Computed values

monoclinic ordered ZnIn0.5Ga0.5AlO4 (space group C2/m) was studied in DFT-LDA (remark: doubtful: it includes the strain energy of another functional's geometry), where its excess enthalpy over a mechanical mixture of Imma ZnInAlO4 and Imma ZnGaAlO4 equals 5.670 meV per atom.